DFT results

Zn2CuPt2Ti2Mg in No. 115 by r²SCAN → ratio of absorption cross-section to particle volume for a small sphere suspended in water at wavelengths of 400 to 700 nm 15 μm²/μm³, ratio of absorption cross-section to particle volume for a small sphere suspended in water at wavelengths of 700 to 1350 nm 2.7 μm²/μm³
intermetallic ScMgIrPd in No. 99 by r²SCAN → ratio of absorption cross-section to particle volume for a small sphere suspended in water at wavelengths of 400 to 700 nm 23 μm²/μm³, ratio of absorption cross-section to particle volume for a small sphere suspended in water at wavelengths of 700 to 1350 nm 3.8 μm²/μm³